Calculated properties

PW91 run on rutile stannic oxide, Li_i^{0}, 24-atom simulation cell, O-rich chemical potentials finished: ΔEf = -1.80 eV